First-principles data

crystal  symmetry  system  functional  ionisation energy [eV]
Mg₂Zn₂S₃Se (11-20) surface  #156  3.9 Å thick layer  WC  6.13